formula, space group, functional, result
Sr(ClO3)2, P21, DFT-r2SCAN, high-frequency dielectric constant 2.45; minimum optical phonon frequency at q = 0 34 cm^-1; highest Γ-point phonon frequency including LO–TO splitting 1059 cm^-1
KSc2GaO5, P63/mmc, DFT-HSE06, magnetic moment 0.00 μB/atom
Cs3AgAl4O8, Cmcm, DFT-r2SCAN, E_f -2.62 eV per atom
(NH4)3CsGe4Br12, R3, r2SCAN+rVV10, theoretical bandgap 1.68 eV